Q: What does DFT-PBE give for the tetragonal SrPbZrTiO6 (100) surface in I-4, no. 82 (5.7-Å-thick slab)?
A: The mean NN distance is 1.998 Å, the geometric slab thickness excluding atomic radii is 4.628 Å and the minimum interatomic distance is 1.748 Å.

Task: estimate the DFT-PBEsol result for a neutral Al vacancy in GaAlN2 in P3m1 (36-atom cell).
Answer: average nearest-neighbor outward relaxation at the defect site 0.226 Å and displacement d_max of the most displaced host atom 0.231 Å

Q: What does rev-vdW-DF2 give for a neutral Te-on-Se antisite (next to 3 Ti) in HfTiSe2Te2 in P3m1 (24-atom cell, from the pure elements) (remark: doubtful: it includes the strain energy of another functional's geometry)?
A: The formation energy E_f is 0.58 eV.

Task: estimate the DFT-PBEsol result for trigonal ZrSi3O8 in P3, no. 143.
Answer: unit-cell edge length a 5.304 Å and lattice constant c 9.150 Å